Simulation summary

formula, case, method, remark, s-channel spin population in the atom's projector augmented-wave sphere [electrons], α minus β p-electron population in the atom's PAW sphere [electrons]
low-density a-InGaZnO4 (ρ = 4.75 g/cm³), "O atom (neighbours Ga at 1.91 Å (which has 3 O), Zn at 2.09 Å (3 O), In at 2.17 Å (5 O), In at 2.44 Å (6 O); 2.62 Å from the defect) at an O vacancy holding one H (charge 0; as H on metal; the missing O was bonded to 2 Ga and 1 Zn; nearest metals Zn at 1.7 Å, Ga at 1.7 Å, Ga at 2.7 Å, Ga at 3.6 Å and In at 3.8 Å)", HSE06 on r2SCAN geometries, a learned potential made the glass; it may ionize in a larger cell; this form is never the stable one in HSE06, 0.011, 0.057